Compound; Case; Functional; Result
gaseous Mn(hfac)2; hfac: hexafluoroacetylacetonato; PBE0-D3(BJ); "dipole moment of the molecule, μ 0.01 D; energy of the highest-lying occupied molecular orbital -7.75 eV; calculated E_gap (HOMO-LUMO) 4.30 eV; zero-point correction 352.9 kJ mol⁻¹; standard molar entropy at 298 K 739 J/(mol K); strongest IR band position (harmonic) 1242 cm-1"
gaseous W(C2H5)Cl5; -; ωB97X-D3(BJ); electric dipole magnitude 2.59 D